First-principles data

MACE-MPA-0 (machine-learned potential) predicts that substitutional As on the Al site (As_Al) (site 1 of 2) in D022 Al3Ti (1 in 27) has a substitution energy of 0.0 eV.
PBEsol gives substitutional Li on the Nb site (Li_Nb) in NbS in P-3m1, trigonal (1 in 18) a substitution energy of -0.7 eV.
EV93 gives D022 VPd3 in I4/mmm a density of states within about 0.4 eV of the Fermi level of 0.845 states/eV per atom, a spin polarisation near the Fermi level of 31.71 % and a largest spin moment on one atom of 0.724 μB.
HSE06+D3(BJ) predicts that ZrTe2 in Cmc21 (remark: doubtful) has a density of states within about 0.4 eV of the Fermi level of 0.182 states/eV per atom.
PBEsol gives substitutional Pb on the Bi site (Pb_Bi) in Bi2SrS4 in R-3m, rhombohedral (1 in 8) a net spin moment of the cell of 0.925 μB and a largest spin moment on one atom of 0.195 μB.
LDA predicts that a (11-20)-oriented Zn2HgMgS4 surface in R3m, rhombohedral (3.9 Å film) has an ionization potential of 6.4 eV.
r2SCAN gives Cu3KRb2P2 in R-3m, rhombohedral an energy of formation of -0.4 eV per atom.
SevenNet-0 (machine-learned potential) predicts that substitutional Be on the Cd site (Be_Cd) in chalcopyrite CdSiP2 (1 in 8) has a substitution energy of -0.1 eV.
rMS-RPBEl gives a thin (001)-oriented layer of Bi2SnBa (about 9 Å thick (on the ordered crystal's own axes)) a density of states within about 0.2 eV of the Fermi level of 0.548 states/eV per atom.
HSE06 gives ZnBa2AsSb in P21/m, monoclinic an energy of formation of -1.0 eV per atom.
TM predicts that neutral antisite Mo on the Pd sublattice (Mo_Pd) in Pd4Mo in I4/m, tetragonal (30-atom cell) has a density of states within about 0.4 eV of the Fermi level of 0.825 states/eV per atom.
SevenNet-0 (machine-learned potential) gives a neutral Au vacancy defect (Vac_Au) in AuMgF5 in P-1, triclinic (28-atom cell, from the pure elements) a defect formation energy of 5.1 eV.
r²SCAN+SOC predicts that substitutional Hf on the Zr site (Hf_Zr) in Zn2Rh3Zr in P-3m1, trigonal (1 in 6) (remark: doubtful: it includes the strain energy of another functional's geometry) has a substitution energy of -0.2 eV.
vdW-DF2 gives Al2NiPt2Ru3 in P4/mmm, tetragonal a density of states within about 0.4 eV of the Fermi level of 0.934 states/eV per atom.
r2SCAN predicts that a (11-20)-oriented BiSnAg surface in R-3m, rhombohedral (6.7 Å film) has a work function of 4.2 eV.
BEEF-vdW predicts that a neutral W vacancy defect (Vac_W) (site 2 of 6) in W14TaZr in Cmmm, orthorhombic (32-atom cell) has a density of states within about 0.4 eV of the Fermi level of 0.544 states/eV per atom.
WC gives NbBiMnO5 in P1, triclinic a largest spin moment on one atom of 4.510 μB.
PET-OMat-S (machine-learned potential) gives Co4Ga3Ge in P4/mmm an elastic constant C44 of 70.37 GPa, a Poisson's ratio (Hill average) of 0.370, a longitudinal speed of sound in a polycrystal of 5.011 km/s, a transverse speed of sound in a polycrystal of 2.277 km/s and an elastic Debye temperature of 332.8 K.
HISS gives a (1 0 1)-oriented Sn4AgPd surface in P4/mmm, tetragonal (3.8 Å film) (remark: doubtful) a density of states within about 0.2 eV of the Fermi level of 0.379 states/eV per atom.
HSE06 gives substitutional P on the O site (P_O) (site 3 of 4) in WBa2O5 in Pnma, orthorhombic (1 in 20) a theoretical gap between filled and empty levels of 0.000 eV.
r2SCAN predicts that substitutional Sb on the Ti site (Sb_Ti) in AlTi2C MAX phase (1 in 16) has a density of states within about 0.4 eV of the Fermi level of 0.377 states/eV per atom.
HSE06 predicts that CsRbScAgF6 in R3 (remark: doubtful) has a hole mass (harmonic mean over directions) of 2.535 m_e.
HISS gives a (10-10)-oriented Ga3AuLa3Ge2 surface in P-62m, hexagonal (18.9 Å film) a density of states within about 0.2 eV of the Fermi level of 0.335 states/eV per atom.
TM gives substitutional Ag on the Ni site (Ag_Ni) in Ni2Mg in Fd-3m, cubic (1 in 16) (remark: doubtful: it includes the strain energy of another functional's geometry) a substitution energy of 0.8 eV.